{"formula": "monoclinic Ag4Cu(001) surface", "sg": "C2/c, no. 15", "case": "9.2 Å thick layer", "xc": "r2SCAN+rVV10", "electron work function [eV]": 4.56}
{"formula": "tetragonal Sr4Mg3Al(110) surface", "sg": "P4/mmm, no. 123", "case": "8.6 Å thick layer", "xc": "r2SCAN+rVV10", "electron work function [eV]": 2.93}
{"formula": "C54 TiGe2", "sg": "Fddd", "case": "(001) surface, 10.9 Å film", "xc": "optB88-vdW", "electron work function [eV]": 4.37}
{"formula": "Sc2NiGa", "sg": "P4/mmm", "case": "(110) surface, 6.8 Å film", "xc": "LDA", "electron work function [eV]": 4.00}
{"formula": "MoRh2", "sg": "Pnma", "case": "(001) surface, 12.3 Å film", "xc": "HSE06", "electron work function [eV]": 4.28}
{"formula": "L10 TaIr(110) surface", "case": "4.0 Å thick layer", "xc": "LDA", "electron work function [eV]": 4.21}
{"formula": "VSnS4", "sg": "Imma", "case": "(110) surface, 7.4 Å film", "xc": "HSE06", "remark": "doubtful", "electron work function [eV]": 5.82}
{"formula": "trigonal U2PN2(11-20) surface", "sg": "P-3m1, no. 164", "case": "5.6 Å thick layer", "xc": "PBEsol", "electron work function [eV]": 2.92}